Task: estimate the HSE result for a defect pair of an oxygen vacancy and a carbon dopant on an oxygen site (V_{O}–C_{O}) in quartz (SiO2) (P3221) (spin-polarized, total moment 1 μB at charge state +1 and 2 μB at charge state 0) (remark: the spin is unsure; a lower electronic state was found; such values missed their lab check).
Answer: reorganization energy in charge state +1, from the optimized geometry of charge state 0 2.22 eV, dimensionless Huang–Rhys coupling constant S for the defect relaxing in charge state +1 from its charge 0 geometry 58, accepting-mode phonon energy ħΩ for charge state +1, along the +1/0 configuration coordinate 34 meV, reorganization energy in charge state 0, from the optimized geometry of charge state +1 2.84 eV, dimensionless Huang–Rhys coupling constant S for the defect relaxing in charge state 0 from its charge +1 geometry 54 and accepting-mode phonon energy ħΩ for charge state 0, along the +1/0 configuration coordinate 49 meV

Q: What does RPBE//r²SCAN+rVV10 give for the etch step *InF3 + HF(g) → *InF3-F + H (on 1 O) (HF splitting its H-F bond) on fluorinated C-type In2O3(111), 10.1 F per nm² (at a site with one In that starts bonded to O at 2.09, O at 2.17, O at 2.29, F at 2.11, F at 2.16 and F at 2.24 Å, 1.78 nm² cell) (remark: not checked against measurements; a surface atom is also pulled from its site; the surface has many forms, and lower ones may exist)?
A: The product energy relative to the separated reactants is 0.04 eV.

Task: estimate the r²SCAN result for an In atom (bonded to 5 O at 2.08 to 2.25 Å) in amorphous oxide of In and Zn in the atomic ratio 2:1 (no defects, quench #7) (remark: such values missed their lab check, which had only other elements; a learned potential made the glass).
Answer: C_Q (e²qQ/h) of ¹¹⁵In 166 MHz and quadrupolar asymmetry parameter ηQ 0.15

Task: estimate the ωB97M-V/SMD//B3LYP-D4 result for the second transition state in the aqueous cleavage of the Si-N bond of Si(NH2)2-NH in the ring Si(NH2)2NH(SiH2NH)3 (a cluster model of silicon nitride) by acid hydrolysis with H3O⁺ (3 further explicit waters, etchant at 1 mol/L, associative path; at this point: H transfer).
Answer: Si(central)–N(leaving) Wiberg index 0.74, charge of the central Si in Knizia's intrinsic atomic orbital scheme 1.71 e and IAO charge q(N) of the leaving atom -1.18 e

Q: What does HSE give for a defect pair of a tantalum dopant on a hafnium site and a nitrogen dopant on an oxygen site (Ta_{Hf}–N_{O}) in monoclinic HfO2 (charge +1, spin 1/2, on the O site with 3 Hf at a mean 2.08 Å, about C1 symmetry, nucleus: O with 1 Ta at 1.94 Å and 2 Hf at 2.14 to 2.22 Å, 2.66 Å from the atom with the most spin) (remark: this charge is never the stable one)?
A: The Fermi contact hyperfine coupling a_iso of ¹⁷O is -14.9 MHz, the ¹⁷O dipolar hyperfine coupling T (A∥ = a_iso + 2T) is -10.1 MHz, the oxygen-17 quadrupole coupling constant (QCC) is -1.51 MHz, the electric field gradient asymmetry parameter is 0.59, the integrated spin magnetization in the atom's Voronoi volume is 0.059 electrons and the s-orbital spin population in the atom's PAW sphere is 0.002 electrons.

Task: estimate the r²SCAN result for a Ga atom (bonded to 5 O; 2.31 Å from the defect) at interstitial H (charge +1; as a hydroxyl; nearest metals Ga at 2.3 Å, Ga at 2.6 Å, In at 2.6 Å, In at 3.0 Å and Ga at 3.0 Å) in amorphous In-Ga-Zn oxide (In:Ga:Zn = 2:3:1) (remark: such values missed their lab check; a learned potential made the glass).
Answer: gallium-71 quadrupolar coupling C_Q 11.6 MHz and quadrupolar asymmetry parameter ηQ 0.74

Q: What does r²SCAN+rVV10 give for S diffusion along the coincidence interface of Ir(111) with two sheets of graphene (13 surface cells on 16 of graphene, rotated 13.9°, with graphene strained by -0.5% and -0.5%) (remark: the same calculation in r2SCAN missed its lab check; an idealized interface)?
A: The total activation energy for diffusion along [-101] is 0.90 eV, the total activation energy for diffusion along [1-21] is 0.90 eV, the activation energy difference relative to bulk diffusion, along the easiest direction is -2.03 eV and the Qgb,min − Q_bulk + E_seg is -5.60 eV.

Q: What does ωB97M-V//r²SCAN+rVV10 give for the etch step (*Ge)3Ge(CH3) + HCl(g) → (*Ge)2GeCl(CH3) + *GeH (HCl breaking the Ge-Ge back bond) on Ge(111) whose top-layer Ge atoms each carry one H (surface unit cell of 1.25 nm²) (remark: not checked against measurements)?
A: The reactant adsorption energy before reaction (negative means binding) is -0.14 eV and the reaction energy relative to the separated reactants is 0.42 eV.